Task: estimate the ωB97M-V with measured sublimation enthalpies result for the reaction Ni(tmeda)Cl2(g) + HCOOH(g) → Ni(s) + tmeda(g) + CO2(g) + 2 HCl(g) (tmeda: tetramethylethylenediamine) (remark: this method missed its lab check).
Answer: reaction enthalpy at 298 K 1.08 eV

Q: What does CCSD(T) with measured sublimation enthalpies give for the reaction MoOCl4(g) + 3 HCOOH(g) → Mo(s) + 3 CO2(g) + 4 HCl(g) + H2O(g)?
A: The reaction enthalpy at 298 K is -1.29 eV.

Task: estimate the ωB97M(2) with measured sublimation enthalpies result for the reaction Pt(CH3)2(CO)2(g) + 1/3 H2(g) → Pt(s) + 1/3 C2H4(g) + 2 CO(g) + 4/3 CH4(g) (remark: the same calculation in ωB97M-V missed its lab check).
Answer: reaction enthalpy at 298 K -0.59 eV

Q: What does ωB97M-V with measured sublimation enthalpies give for the reaction Cu(dmap)2(g) → Cu(s) + Hdmap(g) + CH3N(CH3)CH2C(CH3)O(g) (Hdmap: 1-dimethylamino-2-propanol, dmap: 1-dimethylamino-2-propoxide) (remark: this method missed its lab check)?
A: The reaction enthalpy at 298 K is -0.47 eV.

Q: What does CCSD(T) with measured sublimation enthalpies give for the reaction WH2Cp2(g) + 10 H2O2(g) → W(s) + 10 CO2(g) + 16 H2(g)?
A: The reaction enthalpy at 298 K is -29.26 eV.

Task: estimate the ωB97M-V with measured sublimation enthalpies result for the reaction 1/2 [RhCl(PF3)2]2(g) + 1/2 H2(g) → Rh(s) + 2 PF3(g) + HCl(g) (remark: this method missed its lab check).
Answer: reaction enthalpy at 298 K 0.63 eV

Task: estimate the ωB97M-V with measured sublimation enthalpies and rev-vdW-DF2's formation energy of the solid result for the reaction MoO2Br2(g) + 5 Si2Cl6(g) + 2 H2(g) → MoSi2(s) + 1/2 SiBr4(g) + 15/2 SiCl4(g) + 2 H2O(g) (remark: this method missed its lab check).
Answer: reaction enthalpy at 298 K -4.97 eV

Q: What does CCSD(T) with measured sublimation enthalpies give for the reaction Ir(hfac)(CO)2(g) + 4 CH3CH(CH3)OH(g) → Ir(s) + 4 CH3C(CH3)O(g) + 3/2 C2H2(g) + 4 CO(g) + 6 HF(g) (hfac: hexafluoroacetylacetonate)?
A: The reaction enthalpy at 298 K is 4.00 eV.

Task: estimate the CCSD(T) with measured sublimation enthalpies and rev-vdW-DF2's formation energy of the solid result for the reaction TiCpCl3(g) + 3/2 Si2H6(g) → TiSi2(s) + CpH(g) + SiCl2(g) + 7/2 H2(g) + HCl(g).
Answer: reaction enthalpy at 298 K 2.06 eV

Q: What does ωB97M(2) with measured sublimation enthalpies and rev-vdW-DF2's formation energy of the solid give for the reaction Co(iPr-dad)2(g) + 2 SiH3Cl(g) → CoSi2(s) + 2 iPr-dad(g) + 2 H2(g) + 2 HCl(g) (iPr-dad: 1,4-diisopropyl-1,4-diazabutadiene) (remark: the same calculation in ωB97M-V missed its lab check)?
A: The reaction enthalpy at 298 K is 0.35 eV.

Task: estimate the ωB97M-V with measured sublimation enthalpies result for the reaction Ru(CH2CHCHCH2)(PhEt)(g) + 4 HCHO(g) → Ru(s) + 6 C2H2(g) + 4 CO(g) + 6 H2(g) (PhEt: ethylbenzene) (remark: this method missed its lab check).
Answer: reaction enthalpy at 298 K 12.32 eV